Calculated properties

We ran HSE06 on r2SCAN geometries on a Ga atom (bonded to 4 O at 1.81 to 1.93 Å) in amorphous GaZnO_x (Ga/Zn = 5/1) (pristine structure from quench run 3) (remark: such values missed their lab check; a learned potential made the glass; the sign means little, as η is near 1) and found that its quadrupole interaction constant C_Q of the ⁷¹Ga nucleus is 20.9 MHz.

When a Ga atom (bonded to 5 O; to 6 O without the defect; 2.29 Å from the defect) at an O vacancy with one H 2.6 Å away (charge -1; as H on metal; the missing O was bonded to 4 Ga; the metals nearest to the vacant site are Ga at 1.5 Å, Ga at 1.8 Å, Ga at 2.3 Å, Ga at 2.3 Å and Ga at 3.3 Å) in Ga$_2$O$_3$ (amorphous) is calculated with HSE06 on r2SCAN geometries (remark: such values missed their lab check; a learned potential made the glass; metals trap two of the electrons), the quadrupole interaction constant C_Q of the ⁷¹Ga nucleus is -19.1 MHz.